DFT results

[GGA-PBE] AlRu₂Ta in P4/mmm, Mo_Ta defect, on 1 of 8 sublattice sites: substitutional energy = 1.5 eV
[GGA-PBE] Zr3Ta2C5 in C2/m, Ti substituting for Zr (site 2 of 2), 1 in 9 (remark: doubtful): near-Fermi-level density of states (DOS, window half-width ≈ 0.4 eV) = 0.278 states/eV per atom
[PET-OMAD-S+D3(BJ) (machine-learned potential)] CCsNS(1 0 0) surface in Pnma, d_slab = 12.3 Å: surface energy σ = 0.2 J/m²
[LDA] HfZrN2 in P-6m2, Se substituting for N, 12.5% Se: near-Fermi-level density of states (DOS, window half-width ≈ 0.4 eV) = 0.286 states/eV per atom